DFT results

amorphous oxide with a metal composition of In:Ga:Zn = 2:1:1, O atom (neighbours Zn at 2.07 Å (which has 4 O), In at 2.16 Å (4 O), In at 2.21 Å (6 O), In at 2.24 Å (6 O); 3.97 Å from the defect) at an O vacancy holding one H (charge 0; as H on metal; the missing O was bonded to 3 In and 1 Zn; nearest metals In at 1.8 Å, Zn at 2.1 Å, In at 2.2 Å, In at 2.4 Å and Ga at 3.3 Å)
functional: LAK on r2SCAN geometries
remark: not checked against measurements; a learned potential made the glass; it may ionize in a larger cell; this form is never the stable one in HSE06
isotropic ¹⁷O hyperfine coupling: -30.5 MHz
principal ¹⁷O hyperfine value (smallest in size): -24.0 MHz
principal ¹⁷O hyperfine value (middle in size): -24.0 MHz
principal ¹⁷O hyperfine value (largest in size): -43.5 MHz

InGaZnO<sub>4</sub> (amorphous), O atom (neighbours Ga at 1.89 Å (which has 4 O), Ga at 2.08 Å (5 O), In at 2.27 Å (6 O), In at 2.31 Å (4 O); 2.75 Å from the defect) at an O vacancy holding one H (charge 0; as H on metal; the missing O was bonded to 1 In, 1 Ga and 1 Zn; nearest metals Ga at 1.8 Å, Zn at 2.1 Å, In at 2.5 Å, Zn at 2.7 Å and Zn at 3.2 Å)
functional: LAK on r2SCAN geometries
remark: not checked against measurements; a learned potential made the glass; it may ionize in a larger cell; this form is never the stable one in HSE06
isotropic ¹⁷O hyperfine coupling: -83.0 MHz
principal ¹⁷O hyperfine value (smallest in size): -74.0 MHz
principal ¹⁷O hyperfine value (middle in size): -74.0 MHz
principal ¹⁷O hyperfine value (largest in size): -102 MHz